| Compound | Symmetry | Theory | Result |
|---|---|---|---|
| orthorhombic BaGa2Si2 | Pnma | r²SCAN | average Bader volume of Ba 26.4 Å3; average Bader volume of Ga 19.4 Å3; average Bader volume of Si 24.5 Å3 |
| monoclinic Bi2O5P | C2/c | r²SCAN | O 2p orbital occupancy per atom 5.0; mean energy of the filled oxygen 2p states measured from the valence band edge -4.26 eV |
| rhombohedral B2Na2O6Pt | R-3 | HSE06 | computed Eg 3.91 eV |
| SrNb3O7N | Cm | r²SCAN shifted to the HSE06 gap | static refractive index n(0) 2.20; ion-clamped dielectric constant 4.83; index of refraction at 589 nm 2.29; optical birefringence (λ → ∞) 0.088; Δn at 589 nm 0.097; Abbe number Vd 16 |